With SevenNet-0 (machine-learned potential), we obtain for chalcopyrite CdGeAs2 (I-42d) an E_f of -0.10 eV per atom. As measured, it has a formation enthalpy of -0.168 eV/atom.